First-principles data

Compound	Space group	Case	Functional	Remark	Result
Cd2Hg4Se3Te3	Cm	neutral Hg vacancy (next to 1 Se and 3 Te), 36-atom cell	hybrid DFT (HSE06)	-	calculated largest E_g near the Fermi energy 0.470 eV; calculated energy gap between occupied and unoccupied states 0.000 eV
BaMo6Te6	P-6	-	DFT (LDA)	-	calculated energy gap between occupied and unoccupied states 0.000 eV
ZnAl2Te4 (zinc aluminum telluride)	P-42m	Ga(Al) defect, substitution level 1/8	r2SCAN+rVV10	doubtful: it includes the strain energy of another functional's geometry	ΔE_sub 0.39 eV
Ca2CuO2Cl2 (CCOC)	I4/mmm	(1 0 0) surface plane, 3.8 Å slab	DFT (r2SCAN)	-	electronic DOS in a window of about ±0.2 eV centered on the Fermi energy 0.197 states/eV per atom
Au2Ca2PSb	P3m1	Vac(P) (q = 0) defect, supercell size: 24 atoms	r2SCAN+SOC	doubtful	electronic DOS in a window of about ±0.4 eV centered on the Fermi energy 0.162 states/eV per atom
Hf3Ti2C5	Immm	neutral C vacancy (site 3 of 3), 30-atom cell, from the pure elements	DFT (r2SCAN)	-	defect formation energy 0.65 eV
Ru5V3	Pbam	-	r2SCAN+SOC	-	average volume per atom 13.5 Å³/atom
MnNi3Se4	P-43m	S substituting for Se, 1 in 16	DFT (r2SCAN)	doubtful: the average over energy may be far from the value at the Fermi level itself, and can even change the other way	electronic DOS in a window of about ±0.4 eV centered on the Fermi energy 0.616 states/eV per atom
Ti3HfC2N2	P4mm	(1 1 0) surface plane, 6.5 Å slab	vdW-DF-C09	-	calculated band gap 0.00 eV
OsCs2O2F4	C2/m	(0 1 0) surface plane, 12.6 Å slab	DFT (PBEsol)	-	calculated min. direct gap 0.734 eV
BiIn3Ni2	Fmm2	-	DFT (r2SCAN)	-	lattice parameter a 5.501 Å; lattice constant b 9.101 Å; c-axis length 9.224 Å; theoretical density 9.649 g/cm^3; mean NN distance 2.745 Å; mean nearest-neighbour (NN) distance of bismuth for a coordination number of 15 3.214 Å
Mo2V6Nb	C2/m	(0 0 1) surface plane, 8.7 Å slab	hybrid DFT (HSE06)	doubtful: it includes the strain energy of another functional's geometry	surface energy 2.90 J m⁻²
Sr4AsPClBr	P2/m	-	hybrid DFT (HSE06)	-	calculated band gap 2.13 eV
InNiRbCl6	P312	-	MACE-MPA-0 (machine-learned potential)	-	average volume per atom 31.0 Å³/atom
Zr4V2C3N3	P3m1	-	PBEsol+DMFT	-	largest long-lived d-shell local moment in the paramagnetic state 1.392 μ_B; max. instantaneous d moment 2.131 μ_B
CdZnMg2S4	Cm	-	DFT (r2SCAN)	-	formation enthalpy -1.26 eV per atom